compound; symmetry; functional; m_h* (5° from c) [m_e]; effective hole mass parallel to b [m_e]; valence-band hole effective mass at an angle of 5° to the reciprocal axis a* [m_e]
Li₂HfS₃; C2/c; r2SCAN meta-GGA; 0.37; 0.85; 1.2